First-principles data

With PBE0-D3(BJ)//ωB97X-D3(BJ), we obtain for the gas-phase ligand exchange B(CH3)3 + SiH2Cl2 → BCl(CH3)2 + SiH2ClCH3 (remark: not checked against measurements) an enthalpy change from reactants to products at 298 K of -11.6 kJ mol⁻¹.